Calculated properties

DFT-HSE06 run on Co1 Ni1 Zr1 (Cmcm), at the lattice parameters of TaCoNi finished: bulk modulus = 260 GPa
TPSSh run on Ca2 Sb2 Se1 Sr2 (I4/mmm) finished: calculated band gap = 1.27 eV